DFT results

At the r2SCAN meta-GGA level, the (010) surface of ZrTa2C in Cmmm (ending in Ta over ZrC) shows an outer atoms move out from slab middle (Ta) of -0.10 Å. At the HSE06 hybrid DFT level, a Ca–C defect pair (Ca<sub>Ga</sub>–C<sub>O</sub>) in monoclinic Ga<sub>2</sub>O<sub>3</sub> (remark: shallow levels aren't counted) shows a lowest stable charge of -2 e. At the r2SCAN meta-GGA level, the nickel–tungsten anti-site defect pair in NiP<sub>2</sub>W in P6<sub>3</sub>/mmc (charge: 0) shows an energy to exchange two nearby atoms of 3.57 eV. According to DD-RSH-CAM, interstitial W in alpha-AlF3 in R-3c (remark: further charges may be stable) has a transition level above valence band (+5/+4) of 3.67 eV, a transition level below conduction band (+5/+4) of 11.96 eV, a transition level above valence band (+4/+3) of 4.57 eV, a transition level below conduction band (+4/+3) of 11.06 eV, a transition level above valence band (+3/+2) of 7.41 eV and a transition level below conduction band (+3/+2) of 8.22 eV. At the r2SCAN with HSE06 band edges level, a Mg antisite on the Ga site in Ga<sub>2</sub>GeMgN<sub>4</sub> in I-42m (in the growth limit that most favours this defect) (remark: further charges may be stable) shows a formation energy with Fermi level in mid gap of 0.92 eV. At the HSE06 hybrid DFT level, HSi in P-3m1 shows a calculated layer band gap of 2.91 eV. At the r2SCAN meta-GGA level, the (0001) surface of AlB2-type ScB2 in P6/mmm (ending in half a plane of Sc over 2 B) shows an outer atoms move out from slab middle (Sc) of -0.17 Å. At the HSE06 hybrid DFT level, H<sub>i</sub> diffusion in fluorite-type CaF<sub>2</sub> (charge state -1) (remark: this method missed its lab check) shows a migration barrier (in all three dimensions) of 0.59 eV. At the r2SCAN meta-GGA level, the (100) surface of Bi5Fe2O12 in C2/m (ending in Bi over Bi and 2 O) shows a moment within spheres of topmost atoms (Fe) of 3.35 μB. According to r2SCAN+rVV10, a (100)-oriented zinc blende CdTe surface in F-43m (terminated by a half layer of Cd over Te) has an outer atoms move out from slab middle (Cd) of -1.51 Å. According to HSE06 hybrid DFT, a F monovacancy in CuFSrTe in P4/nmm has a transition level above valence band (+1/0) of 1.20 eV, a transition level below conduction band (+1/0) of 1.34 eV, a transition level above valence band (0/-1) of 2.33 eV and a transition level below conduction band (0/-1) of 0.21 eV. According to r2SCAN+rVV10, the (102) surface of Cd4TeSeS2 in I-42m (Cd-terminated, with Cd2TeSeS2 beneath, from the bulk band edges) has an electron affinity of 4.82 eV.